α-quartz SiO2, interstitial O (O_i), charge -1, spin 1/2, about C1 symmetry, nucleus: O with 2 Si at 1.60 Å, 2.73 Å from the atom with the most spin by HSE06 hybrid DFT -> ¹⁷O isotropic hyperfine coupling constant -6.71 MHz, anisotropic part b of the ¹⁷O hyperfine interaction (A∥ = a_iso + 2b) -1.77 MHz, ¹⁷O quadrupolar coupling constant CQ -5.66 MHz, EFG asymmetry parameter η 0.05, N↑ − N↓ in the atom's Voronoi cell 0.010 electrons, atomic s spin population ρs (PAW sphere) 0.001 electrons